Computed values

## rupture of the Si–H bond in Si(OH)3-H on reaction with F⁻ in aqueous medium, 3 extra explicit H2O, [etchant] = 1 M, associative pathway
PBE0-D3(BJ)/SMD//B3LYP-D4 results
remark: this method missed its lab check; in ωB97M-V/SMD it lies below a neighboring minimum, so is no barrier from that side
TS3 free energy referenced to the free reactants (H transfer, 25 °C): 38.8 kJ/mol